Simulation summary

Calculations on AgPd (No. 156) (-1.2% biaxial strain in the (11-20) plane) with DFT (PBE) yield a near-Fermi-level density of states (DOS, window half-width ≈ 0.2 eV) of 0.737 states/eV per atom, an average Fermi velocity of 4.203 10⁵ m/s, an energy difference ΔE with respect to the unstrained lattice of 2.715 meV per atom and an average of the two in-plane principal stresses (tension taken as positive) of -2.163 GPa.
Calculations on SnGe3 (P-4m2) (+2% uniaxial strain along [110], other dimensions held) with DFT (PBE) yield a near-Fermi-level density of states (DOS, window half-width ≈ 0.2 eV) of 0.057 states/eV per atom.